Task: estimate the r²SCAN+rVV10 result for RbMnTe2 (I-4m2).
Answer: manganese 3d density of states at the Fermi energy per eV per manganese atom 0.19, tellurium 5s density of states at the Fermi energy per eV per tellurium atom 0.006 and tellurium 5p density of states at the Fermi energy per eV per tellurium atom 0.62

Task: estimate the DFT (r2SCAN) result for HfTi2C3 (Immm) (remark: metallic, and in good metals electrons carry most of the heat).
Answer: electronic part of the thermal conductivity at 300 K derived from the electrical resistivity via the W–F law 47 W/mK, K/μ 1.35, longitudinal speed of sound 8.01 km s⁻¹, shear wave velocity 4.89 km s⁻¹, average acoustic velocity 5.40 km s⁻¹, Debye temperature 724 K and minimum phonon thermal conductivity 2.0 W/mK

Q: What does DFT (r2SCAN) give for Rb3TaCl2F6 (C2/m)?
A: The minimum Ta–F interatomic distance is 1.91 Å, the minimum Rb–F interatomic distance is 2.95 Å and the minimum Rb–Cl interatomic distance is 3.15 Å.

Q: What does r²SCAN+rVV10 give for C5H8N2 (P2_1/c)?
A: The pressure derivative of the band gap is -93.6 meV/GPa, the calculated derivative of the band gap with respect to ln V is 1.05 eV, the calculated hydrostatic deformation potential of the lowest direct gap (dE/d ln V) is 0.65 eV and the bulk modulus of elasticity is 11.2 GPa.